1. KCuF4 (P21/c): DFT (r2SCAN) energy separation between the two highest valence bands 0.00 eV
2. La5O7S6V3 (Pmmn, no. 59): hybrid DFT (HSE06) computed band gap 0.00 eV
3. K2Nb3O12Pu (R-3m, no. 166): DFT (r2SCAN) ΔE_hull 82 meV per atom, cohesion energy 5.87 eV per atom, mass per unit volume 4.50 g cm⁻³, ΔEf with SOC -2.667 eV per atom
4. FPbS (Cmce, no. 64): r2SCAN+rVV10 number of electrons in occupied 6s states per Pb atom 1.9, lead 6s band centre (filled states only, valence band top at zero) -7.37 eV, number of electrons in occupied 6p states per Pb atom 1.0, lead 6p band centre (filled states only, valence band top at zero) -4.68 eV, number of electrons in occupied 3p states per S atom 4.3, sulfur 3p band centre (filled states only, valence band top at zero) -3.39 eV
5. C6H6Li2O6 (C2/m): r2SCAN+rVV10 electron effective mass m* 4.60 m_e
6. NNb2TaV (P4/mmm, no. 123): DFT (r2SCAN) perceptual lightness L* 80, a* coordinate in CIELAB color space 0.00, b* 6, C* value in CIELAB color space 6
7. In2Ir2O7 (Fd-3m): DFT (r2SCAN) average QTAIM charge of In 1.94 e, average QTAIM charge of Ir 1.85 e, average QTAIM charge of O -1.08 e
8. CrCuPt2 (I4/mmm, no. 139): DFT (r2SCAN) elastic stiffness C11 295 GPa, elastic stiffness C12 173 GPa, elastic stiffness C13 162 GPa, elastic stiffness C33 283 GPa, elastic stiffness C44 114 GPa, elastic stiffness C66 136 GPa
9. MnSb5Ti10 (I422, no. 97): DFT (r2SCAN) density of states at the Fermi level 0.73 per eV per atom
10. ScFeRh2Sb2 (Pmn21): DFT (r2SCAN) average volume per atom 19.4 Å³/atom
11. Ba5In (P4/mmm): DFT (r2SCAN) principal component of the electric field gradient at the indium site -5.77 ×10²¹ V/m², In quadrupolar asymmetry parameter ηQ 0.00, modulus of the indium nuclear quadrupole coupling e²Qq/h 108 MHz, In NQR frequency ν_NQR (highest line) 18.0 MHz
12. Cd2O6SrU (R3, no. 146): hybrid DFT (HSE06) computed band gap 3.83 eV
13. PdRhSnY (F-43m, no. 216): DFT (r2SCAN) unscreened free-carrier plasma energy ħω_p 5.06 eV, energy of the lowest-lying plasmon 13.56 eV, plasmonic quality factor −ε1/ε2 at 633 nm 0.17, total solar absorptance of an opaque surface 46 %, light transmittance τv of a 10 nm layer 39 %, mean imaginary part of the interband dielectric function from 800 to 2500 nm 19
14. InY (Cmcm, no. 63): DFT (r2SCAN) rigidity modulus 33.6 GPa, elastic modulus (E) 85.3 GPa, Poisson ratio (ν) 0.27, mass per unit volume 5.97 g cm⁻³, K 61.0 GPa, universal anisotropic index 1.0
15. MgZr3 (Pmmn): DFT (r2SCAN) Fermi-level DOS projected onto Zr 4d orbitals (per eV per Zr atom) 0.91
16. ZnIn2Te3S (P1): r2SCAN+rVV10 computed volume deformation potential of the minimum direct band gap -1.59 eV, K 32.2 GPa
17. NiRh5 (Pmmm): DFT (r2SCAN) magnetic moment per atom 0.00 μB/atom
18. NNbO2Sr (P42/mcm, no. 132): r2SCAN shifted to the HSE06 gap computed absorption onset relative to the band gap 0.09 eV, absorption threshold for vertical transitions at α = 10 μm⁻¹ 2.23 eV, optical absorption coefficient for vertical transitions at a wavelength of 589 nm 4.5 per μm, maximum theoretical PV efficiency for a 0.5-micrometer-thick absorber (direct absorption only) 30.5 %
19. Ba2GaLaTe5 (P-1, no. 2): r2SCAN+rVV10 formation energy per atom -1.58 eV per atom
20. Ti2Pd8As (Immm): DFT (r2SCAN) Pd–As nearest-neighbor distance 2.37 angstrom, shortest Pd–Pd distance 2.67 angstrom, Ti–Pd nearest-neighbor distance 2.70 angstrom
21. MoPtTa2 (P4/mmm, no. 123): DFT (r2SCAN) Drude plasma energy ħΩ_p 5.14 eV, Fermi-surface rms average of vF 4.70 ×10⁵ m/s, product of electrical resistivity ρ and carrier mean free path λ 9.25 ×10⁻¹⁶ Ω m², plasma frequency along the direction where it is lowest 5.14 eV, maximum plasma frequency 5.15 eV, electrical resistivity times electron mean free path (ρ·λ) for transport along the best axis 9.18 ×10⁻¹⁶ Ω m²
22. ScPd2Zn9 (R-3m): DFT (r2SCAN) reflectivity (450 nm) 55 %, reflectivity (550 nm) 55 %, reflectivity (633 nm) 57 %, reflectivity (650 nm) 58 %
23. C4H5EuN2O7S (P21/c): r2SCAN+rVV10 rigidity modulus 17.4 GPa, elastic modulus (E) 45.0 GPa, Poisson ratio (ν) 0.30, mass per unit volume 2.99 g cm⁻³, K 35.3 GPa, universal anisotropic index 2.8
24. AgBaSeTe2Y (Cmcm, no. 63): r2SCAN+rVV10 shifted to the HSE06 gap refractive index at 589 nm for light polarized along a 3.18, index of refraction for b-polarized light (589 nm) 3.11, index of refraction along c at a wavelength of 589 nm 3.01